Computed values

We ran r2SCAN with HSE06 band edges on a Ru-for-C substitution in 3C-silicon carbide (remark: a further charge may be stable) and found that its highest stable charge is 2 e and its lowest stable charge is 0.00 e.
When B on Zn's site in ZnTe (space group F-43m) is calculated with hybrid DFT (HSE06) (remark: this method missed its lab check), the highest stable charge is 1 e and the lowest stable charge is -1 e.
When a Br-for-As substitution in aluminum arsenide is calculated with DD-RSH-CAM, the highest stable charge is 2 e and the lowest stable charge is 0.00 e.
When a W-for-Y substitution in YAG (YAG) (space group Ia-3d, No. 230) is calculated with r2SCAN with HSE06 band edges, the highest stable charge is 3 e.
We ran hybrid DFT (HSE06) on a Ge-for-Nb substitution in B-niobium pentoxide (remark: not checked against measurements) and found that its highest stable charge is 1 e and its lowest stable charge is -1 e.
We ran DD-RSH-CAM on a Mg-for-Sr substitution in cubic strontium titanate (remark: the carriers may be the host's own; a charge may not be stable) and found that its highest stable charge is 2 e.
We ran r2SCAN with HSE06 band edges on a Li-for-Ga substitution in gallium arsenide (remark: a further charge may be stable) and found that its highest stable charge is 0.00 e and its lowest stable charge is -2 e.
We ran r2SCAN with HSE06 band edges on an As-for-Si substitution in silicon carbodiimide nitride (space group Aea2, No. 41) (remark: a further charge may be stable; this method missed its lab check) and found that its highest stable charge is 1 e and its lowest stable charge is -1 e.